First-principles data

We ran optB88-vdW on Bi4Pb3 in P-43m (at 2 GPa) and found that its density of states within about 0.2 eV of the Fermi level is 0.499 states/eV per atom.
We ran rSCAN on Al3CoMn2 in P4/mmm and found that its density of states within about 0.2 eV of the Fermi level is 0.332 states/eV per atom, its spin polarisation near the Fermi level is -25.49 % and its largest spin moment on one atom is 2.618 μB.